Computed values

HISS predicts that the (112̄0) facet of NaYTl₂Cl₆ (space group R3̄, no. 148) (thickness t = 3.8 Å) has an electron affinity (EA) of 2.91 eV.
DFT-r2SCAN predicts that a neutral Ti monovacancy in HfWTi₂O₈ (space group Cmmm, no. 65) (periodic cell with 24 atoms) has a mean radial displacement of the defect's first coordination shell (positive outward) of 0.178 Å and a maximum host-atom displacement of 0.260 Å.
DFT-PBEsol predicts that the (110) facet of TiRuRhIn (space group F4̄3m, no. 216) (thickness t = 8.8 Å) has a workfunction of 4.46 eV.
DFT-HSE06 gives the (101) facet of Hf₄AlP (space group P4/mcc, no. 124) (thickness t = 8.2 Å) a computed band gap of 0.00 eV.
BEEF-vdW predicts that a neutral Ta vacancy in Ta2Pd9Zn (space group P4/mmm) (24-atom cell, from the pure elements) (remark: doubtful: it includes the strain energy of another functional's geometry) has a formation enthalpy of 2.19 eV.
PET-OMAD-S (machine-learned potential) gives the (11-20) surface of Cs2K2HgSb2 (space group R-3m) (6.1 Å film) a surface energy of 0.16 J m⁻².
DFT-r2SCAN gives Cd substituting for Zn (site 3 of 5) in Ba2AgZn7 (space group P-4m2) (1 in 28) an average distance from the impurity site to the 4 nearest atoms of 2.740 Å and a ΔV_atom/V_atom of 0.891 %.
DFT-r2SCAN gives the (100) surface of VPt7 (space group I4/mmm) (7.8 Å film) an average nearest-neighbor distance of 2.650 Å, a geometric slab thickness excluding atomic radii of 5.810 Å and a smallest interatomic separation of 2.551 Å.